First-principles data

When an isolated Nb adatom at the B-type step (triangular microfacet) on Ti(0001) is calculated with PBEsol (remark: the same calculation in r2SCAN+rVV10 missed its lab check on barriers; the adatom is metastable, as it's lower once it enters or rearranges the surface), the barrier for descending the step by a hop, from its upper edge is 1.330 eV and the barrier for descending the step by exchange, from its upper edge is 0.136 eV.

When an Au monomer at a close-packed step on Ta(110) is calculated with PBEsol (remark: the same calculation in r2SCAN+rVV10 missed its lab check on barriers; a lower route may have been missed), the barrier for descending the step by a hop, from its upper edge is 0.439 eV.